[PET-MAD-S 1.6 (machine-learned potential)] GaAlPSb in Pmm2, No. 25 (remark: without LO-TO splitting): maximum zone-center phonon frequency (no LO-TO splitting) = 392 cm⁻¹
[N12] Mg4STe3 in R3m: computed direct gap E_g,dir = 1.865 eV
[MACE-MPA-0 (machine-learned potential)] ScGaAlN₃ in Imm2, No. 44: heat of formation = -1.02 eV/atom
[DFT-PBEsol] Ca₂Br₃F in Pn3̄m, No. 224: mean atomic volume = 25.9 Å^3/atom
[PET-OMat-S (machine-learned potential)] Zr₅Ga in Cmmm, No. 65: bulk modulus B = 85 GPa
[DFT-PBEsol] Co6Zn3Si2Ge in Cmmm, +1% biaxial strain in the (001) plane (remark: without LO-TO splitting): maximum zone-center phonon frequency (no LO-TO splitting) = 376 cm⁻¹
[PET-OMat-S (machine-learned potential)] Sr2SnSi2 in P2/m: mean atomic volume = 27.2 Å^3/atom
[DFT-PBEsol] Sr₃ZnO in Pm3̄m, No. 221: DOS within ~0.2 eV of E_F = 0.963 states/eV per atom
[DFT (LDA)] NaAgCdPbO₄ in I4̄, No. 82: DOS within ~0.4 eV of E_F = 0.513 states/eV per atom, excess enthalpy over a mechanical mixture of I4̄2m Ag₂CdPbO₄ and I4̄2m Na₂CdPbO₄ = -2.263 meV per atom
[mBEEF] In₃Al₄Sb₇ in R3m, No. 160: computed direct gap E_g,dir = 0.799 eV
[DFT (LDA)] MgGeP2O8 in C2/m, +1% uniaxial strain along [001]: strain energy E_s = 0.378 meV per atom, uniaxial stress (tension positive) = 1.182 GPa
[DFT-r2SCAN] V5Ni in Cmmm, at 3 GPa: mean atomic volume = 12.5 Å^3/atom
[r²SCAN+D3(BJ)] NaCu2PSe2S2 in Fmm2: mean atomic volume = 20.0 Å^3/atom
[HSE06+BSE] Sc₂O₂Se in P3̄m1, No. 164: BSE refractive index at 589 nm = 2.726
[r²SCANh] KAlS₂ in P4̄m2, No. 115: computed energy band gap = 3.00 eV
[DFT-HSE06] WRh2Cu in Pmmm: mean atomic volume = 13.6 Å^3/atom